DFT (LDA) predicts that ordered Ge$_{0.5}$Si$_{0.5}$O$_{2}$ (F$\bar{4}$3m) has a theoretical minimum vertical band gap of 4.240 eV.

HSE06@PBE gives zinc-blende InP (F$\bar{4}$3m) (+1% biaxial strain in the (001) plane) a theoretical minimum vertical band gap of 0.932 eV. Experimentally, unstrained InP (F-43m) has a band gap of 1.29 eV (298 K).